DFT (r2SCAN) gives a (0001)-oriented surface of ilmenite LiNbO3 (9.5 Å slab) an ionization potential of 7.0 eV.
DFT-PBEsol predicts that the (001) surface of Ga2Al2SiO8 (C2/m) (7.5 Å film) has an ionization potential of 6.6 eV.
hybrid DFT (HSE06) predicts that a sheet of Sc2Te3 (R-3m) (3 layers) has an ionization potential of 5.5 eV.
optB88-vdW gives a (001)-oriented surface of diamond cubic Si (Fd-3m) (5.5 Å thick hydrogen-passivated film) an ionization potential of 5.6 eV.
hybrid DFT (HSE06) gives a sheet of SnGeCr2Te6 (remark: doubtful) an ionization potential of 5.3 eV.
revPBE predicts that a 2D slab of ordered Sn0.75Ge0.25Se (remark: doubtful) has an ionization potential of 4.7 eV.
r2SCAN+rVV10 gives a (11-20)-oriented surface of BiGaO3 (R3c) (5.5 Å slab) an ionization potential of 5.4 eV.
vdW-DF-cx gives a (11-20)-oriented surface of LiAlS2 (R3m) (5.6 Å slab) an ionization potential of 6.1 eV.
As measured, TiO2 (anatase, I41/amd) has an ionisation energy of 7.3 eV (valence band maximum relative to vacuum). RPBE predicts that a (110)-oriented surface of anatase (TiO2) (9.3 Å slab) has an ionization potential of 6.6 eV.
PBEsol+D3 gives a sheet of Bi2Sb2Se3Te3 (C2/m) (1 layer) an ionization potential of 5.3 eV.
DFT (r2SCAN) predicts that S_Se (q = 0) in a sheet of HfSSe (periodic cell with 36 atoms) has an ionization potential of 6.2 eV.
vdW-DF-cx predicts that the (11-20) surface of InAlO3 (R3c) (5.2 Å film) has an ionization potential of 6.5 eV.
DFT-PBEsol predicts that the (001) surface of NiNbO4 (P2/c) (9.9 Å film) has an ionization potential of 7.0 eV.
DFT-PBE gives a (11-20)-oriented surface of YSc2AlN4 (R3m) (8.0 Å slab) an ionization potential of 3.6 eV.
PBE0@PBE gives a (0001)-oriented surface of beta-Ge3N4 (P6_3/m) (7.8 Å slab) an ionization potential of 7.2 eV.
r2SCAN+D3(BJ) gives a sheet of SnGeBi4Te8 (Cm) (1 layer) (remark: doubtful) an ionization potential of 5.3 eV.